Computed values

Task: estimate the GGA-PBE result for KLi2MnS4 (space group I-42m).
Answer: magnetic moment per atom 0.00 Bohr magnetons per atom

Task: estimate the optB86b-vdW result for NBrCl$_4$ (space group R3m).
Answer: magnetic moment per atom 0.00 Bohr magnetons per atom